DFT results

Within hybrid DFT (HSE06), Ba<sub>2</sub>CdIn<sub>6</sub> (P-3m1) is found to have a ΔH<sub>f</sub> of -0.41 eV atom⁻¹.
Ni3N2 (R-3c) was studied in DFT (r2SCAN), where its ΔH<sub>f</sub> equals 0.42 eV atom⁻¹.
Within SCAN, As<sub>4</sub>BeSn<sub>2</sub>Zn (I-42m) is found to have a ΔH<sub>f</sub> of -0.21 eV atom⁻¹.
Within PET-MAD-S 1.6 (machine-learned potential), Pd<sub>2</sub>Pt<sub>6</sub>Zr (Imm2) is found to have a ΔH<sub>f</sub> of -0.52 eV atom⁻¹.
Within DFT-PBEsol, Al<sub>3</sub>Co<sub>2</sub>Fe<sub>2</sub>Si (P4/mmm) (P4/mmm order with 25% unlike pairs) is found to have a ΔH<sub>f</sub> of -0.57 eV atom⁻¹.
SrCa2N2 (P-3m1) was studied in RPA@r2SCAN, where its ΔH<sub>f</sub> equals -0.72 eV atom⁻¹.
Within DFT (r2SCAN), CoFe<sub>14</sub>Pd (I4/mmm) (remark: doubtful: it includes the strain energy of another functional's geometry) is found to have a ΔH<sub>f</sub> of -0.03 eV atom⁻¹.
AgCu<sub>4</sub>Ru<sub>3</sub> (Cm) was studied in hybrid DFT (HSE06) (remark: doubtful: it includes the strain energy of another functional's geometry), where its ΔH<sub>f</sub> equals 0.33 eV atom⁻¹.
Cd2Hg2ZnSe5 (I-4m2) was studied in DFT (LDA) (remark: doubtful: it includes the strain energy of another functional's geometry), where its ΔH<sub>f</sub> equals -0.39 eV atom⁻¹.
Al5N3As2 (I4/mmm) was studied in SOGGA, where its ΔH<sub>f</sub> equals -0.28 eV atom⁻¹.
CoGa<sub>4</sub>Sc<sub>5</sub> (P4/mmm) was studied in DFT (LDA) (remark: doubtful: it includes the strain energy of another functional's geometry), where its ΔH<sub>f</sub> equals -0.62 eV atom⁻¹.
TaFeB2 (Pnma) was studied in DFT-PBEsol, where its ΔH<sub>f</sub> equals -0.66 eV atom⁻¹.